Task: estimate the r2SCAN+rVV10 result for the etch step H(g) → H (on its neighbour Si), with none of the surface's bonds parted (the first reaction of H• near the Si-Si back bond of (*Si)3SiCl) on Si(111) whose top-layer Si atoms each carry one Cl (1.15 nm² cell) (remark: not checked against measurements).
Answer: reactant adsorption energy before reaction (negative means binding) -0.06 eV and energy of reaction, separated reactants to product -0.42 eV